hcp Re (space group P63/mmc) by GGA-PBEsol (remark: not checked against measurements; the lattice has imaginary phonons at 295 K in one or more functionals) => squared Drude plasma energy (along a) 50.1 eV², squared Drude plasma energy (along c) 78.4 eV²